Simulation summary

crystal, case, method, remark, result
"(0001)-oriented α-phase Al2O3 (initially adsorbate-free) with 2 F substituted per O removed, at 2.9 O removed per nm²", lateral cell area of 1.37 nm², r²SCAN+rVV10, -, shift of the vacuum level from the unmodified surface (against the potential deep in the slab) 0.90 eV
Mo-decorated (0001) Σ7 twist GB in HCP Ru, "taking the place of ruthenium atoms, 0.75 solute atoms per square nanometre", LAK + Landauer transport, the same calculation in r2SCAN missed its lab check on pure metals' clean boundaries; may not be converged, specific resistance added to the clean boundary's 0.010 fΩ m²; specific resistance 0.643 fΩ m²; mean electron reflection probability 52.1 %; Landauer conductance per area 0.8106 ×10¹⁵ S/m²